Calculated properties

Compound; Symmetry; Case; Method; Result
InGaP2 (indium gallium phosphide); Cmmm, No. 65; at a pressure of 6 GPa; r²SCAN+D3(BJ); static dielectric constant κ 10.6
intermetallic Zr2Co2Ag; Immm, No. 71; -; PBEsol; "density of states N(E) averaged over approximately E_F ± 0.2 eV 0.900 states/eV per atom; spin polarisation in the vicinity of the Fermi level -3.33 %; polycrystalline shear modulus in the Voigt-Reuss-Hill approximation 34.80 GPa; aggregate Young's modulus Y (VRH) 97.12 GPa; maximum local spin moment 0.169 μB; Voigt-Reuss-Hill Poisson ratio ν_VRH 0.395"
Ti4Ni4In2BiSb; I-4, No. 82; -; GW (G0W0 from r²SCAN); computed energy gap 0.76 eV
intermetallic MgZr3; I4/mmm, No. 139; (001) plane strained biaxially by +1.5%; LDA; V/N 21.4 A^3/atom
MgZn3S2Se2; R3m; -; PBEsol; formation energy from the elements -0.88 eV per atom
Ba2Y2AsP; Imma, No. 74; -; r²SCAN+rVV10; density of states N(E) averaged over approximately E_F ± 0.4 eV 0.830 states/eV per atom
NiPdAu2Sb8 (nickel palladium gold antimonide); I4/mmm, No. 139; -; PBEsol; lowest ω_opt(Γ) (< 0 if imaginary) 53.05 cm^-1
intermetallic Ag6Ga; C2/m, No. 12; -; r2SCAN; density of states N(E) averaged over approximately E_F ± 0.2 eV 0.269 states/eV per atom
AlB2P2Sb; P3m1, No. 156; -; MS0; average electron effective mass 0.36 m_0
intermetallic NiBi2; C2/m, No. 12; -; r2SCAN; "lattice constant a 13.02 Å; lattice parameter b 4.060 Å; unit-cell edge length c 5.559 Å; calculated density 10.95 g cm⁻³; ⟨d_NN⟩ 2.683 Å; lattice parameter β (conventional cell) 100.2 deg"
Ti2GeSi3; P4/mmm, No. 123; -; PBEsol; V/N 14.4 A^3/atom
intermetallic Mg4LaZn3; P4/mmm, No. 123; -; LDA; V/N 21.1 A^3/atom
L12 Cu3Ag; -; -; PET-MAD-S 1.6 (machine-learned potential); lowest ω_opt(Γ) (< 0 if imaginary) 128.2 cm^-1
CrGe2 (chromium germanide); I4/mmm, No. 139; -; HSE06; "single-crystal elastic constant C44 162.4 GPa; Voigt-Reuss-Hill Poisson ratio ν_VRH 0.180; isotropic aggregate V_P 6.590 km s⁻¹; polycrystalline transverse sound velocity 4.119 km s⁻¹; Debye temperature from elastic constants 569.0 K"
HgZnSe2; R3m; -; SCAN+rVV10; V/N 25.4 A^3/atom
L10 NiPd; -; -; TM; magnetic moment 0.54 Bohr magnetons per atom